| compound | case | method | remark | result |
|---|---|---|---|---|
| Ta-terminated rock-salt TaN(111) / CsCl-type RuAl(110) junction | listed bottom to top, common cell with 12:8 surface unit cells, peak strain 2.2%, successive crystals' close-packed directions rotated 8° | r²SCAN | an idealized interface | areal net Bader charge density of the lower TaN slab 4.2 e/nm²; Bader-partitioned net charge per unit area of the upper RuAl -4.2 e/nm² |
| the Ta-terminated rock-salt TaN(111) / fcc Cu(111) junction | listed from the bottom up, matched at 9:13 surface cells, strained by up to 1.2%, each crystal's close-packed rows turned from the last one's by 14° | r²SCAN | an idealized interface | areal net Bader charge density of the lower TaN slab 4.5 e/nm²; net charge per unit area of the top Cu from Bader analysis -4.5 e/nm² |
| N-terminated rock-salt TaN(111) / CsCl-type NiAl(110) junction | listed bottom to top, common cell with 11:8 surface unit cells, peak strain 1.8%, successive crystals' close-packed directions rotated 8° | r²SCAN | an idealized interface | areal net Bader charge density of the lower TaN slab -6.6 e/nm²; Bader-partitioned net charge per unit area of the upper NiAl 6.6 e/nm² |